First-principles data

r2SCAN+rVV10 run on niobium molybdenum telluride (Nb2MoTe6) (#12) finished: absorption of a small sphere in water (400 to 700 nm) = 9.0 μm²/μm³, absorption of a small sphere in water (700 to 1350 nm) = 4.9 μm²/μm³
r2SCAN run on BaPdZn3 intermetallic (#221) finished: absorption of a small sphere in water (400 to 700 nm) = 16 μm²/μm³, absorption of a small sphere in water (700 to 1350 nm) = 9.8 μm²/μm³
r2SCAN+rVV10 run on Sr2AgAuBi2 (P3m1) finished: absorption of a small sphere in water (400 to 700 nm) = 13 μm²/μm³, absorption of a small sphere in water (700 to 1350 nm) = 2.1 μm²/μm³
r2SCAN run on Sc2Mg2Ag2CdTl (#115) finished: absorption of a small sphere in water (400 to 700 nm) = 17 μm²/μm³, absorption of a small sphere in water (700 to 1350 nm) = 6.4 μm²/μm³
r2SCAN run on Zr4PdAg intermetallic (#123) finished: absorption of a small sphere in water (400 to 700 nm) = 13 μm²/μm³, absorption of a small sphere in water (700 to 1350 nm) = 4.1 μm²/μm³
r2SCAN run on Ta5Al2Sn intermetallic (#69) finished: absorption of a small sphere in water (400 to 700 nm) = 12 μm²/μm³, absorption of a small sphere in water (700 to 1350 nm) = 4.8 μm²/μm³
r2SCAN run on Li8HgGa2 intermetallic (#166) finished: absorption of a small sphere in water (400 to 700 nm) = 44 μm²/μm³, absorption of a small sphere in water (700 to 1350 nm) = 2.8 μm²/μm³
r2SCAN run on calcium lanthanum zinc germanide (CaLaZnGe) (#216) finished: absorption of a small sphere in water (400 to 700 nm) = 13 μm²/μm³, absorption of a small sphere in water (700 to 1350 nm) = 7.8 μm²/μm³